Simulation summary

Q: What does PET-MAD-S 1.6+D3(BJ) (machine-learned potential) give for CsTlCu₂I₄ (I222, #23)?
A: The G_Hill is 4.10 GPa, the VRH Young's modulus is 10.97 GPa, the Poisson's ratio (Hill) is 0.339, the longitudinal sound speed in the polycrystalline material is 1.801 km/s, the transverse sound velocity v_t of the polycrystalline aggregate is 0.890 km/s and the θ_D from elastic constants is 87.69 K.

Q: What does PET-OMat-S (machine-learned potential) give for Fe2Ir4Cu3 (C2/m)?
A: The lowest zone-centre optic mode frequency (negative when imaginary) is 81.96 cm⁻¹.

Q: What does r2SCAN meta-GGA give for HfScLiCuSn₄ (Pmm2, #25)?
A: The formation energy per atom is -0.33 eV/atom.

Q: What does PBEsol+DMFT give for Zr₂Co₂Li (Immm, #71)?
A: The largest persistent d-electron local moment in the paramagnet is 0.125 μB, the max. d-shell μ_inst is 1.430 μB and the quasiparticle mass enhancement is 1.189.

Q: What does LAK give for Y₃AgO (P4/mbm, #127) (constrained to the Y₃CuO lattice)?
A: The density of states within about 0.2 eV of the Fermi energy is 0.613 states/eV per atom.

Task: estimate the GGA-PBEsol result for Au₂CuAs (P4/mmm, #123) (remark: doubtful).
Answer: Fermi-surface average of v_F 7.977 10⁵ m/s

Task: estimate the SevenNet-0 (machine-learned potential) result for BaCa₂ZnSi₂O₈ (P3̄m1, #164).
Answer: formation energy per atom -2.78 eV/atom

Task: estimate the SevenNet-0 (machine-learned potential) result for CrAg5 (C2/m).
Answer: G_Hill 19.28 GPa, VRH Young's modulus 53.95 GPa, frequency of the highest optical mode at Γ in the computed cell 179.0 cm⁻¹, Poisson's ratio (Hill) 0.400, longitudinal sound speed in the polycrystalline material 3.547 km/s and transverse sound velocity v_t of the polycrystalline aggregate 1.451 km/s

Q: What does rigid-ion Morse (force field) give for barium orthogermanate (Ama2, #40)?
A: The G_Hill is 17.88 GPa, the VRH Young's modulus is 48.12 GPa, the Poisson's ratio (Hill) is 0.345, the longitudinal sound speed in the polycrystalline material is 3.805 km/s, the transverse sound velocity v_t of the polycrystalline aggregate is 1.850 km/s and the θ_D from elastic constants is 233.3 K.

Task: estimate the rMS-RPBEl result for Co₆AlGa (P4/mmm, #123) (biaxially strained by -0.75% in the (110) plane).
Answer: magnetic moment per atom 1.07 μ_B/atom

Task: estimate the optB86b-vdW result for ZnBe2S3 (Cc).
Answer: formation energy per atom -1.12 eV/atom

Task: estimate the HSE12s result for IrSn (P21/c).
Answer: computed energy gap 0.00 eV

Task: estimate the HSE06+D3 result for PbZnTe2 (R3m) (-1% biaxial strain in the (0001) plane).
Answer: a 4.306 Å, lattice constant c 25.98 Å, crystallographic density D_x 6.303 g/cm3, mean nearest-neighbour (NN) spacing 2.759 Å, shortest bond length from Zn to its first coordination sphere 2.564 Å and largest Zn–ligand distance in the first coordination shell 2.942 Å

Q: What does SevenNet-0 (machine-learned potential) give for Ga₄Al₃Sb₃As₄ (Imm2, #44)?
A: The formation energy per atom is -0.29 eV/atom.

Task: estimate the r2SCAN meta-GGA result for Ca₂PtAu (Amm2, #38) (-1.2% axial strain in the [100] direction).
Answer: lowest zone-centre optic mode frequency (negative when imaginary) 66.00 cm⁻¹

Task: estimate the rev-vdW-DF2 result for Sb2CuTe4 (P3m1) (on the lattice of Sb2AgTe4).
Answer: computed energy gap 0.00 eV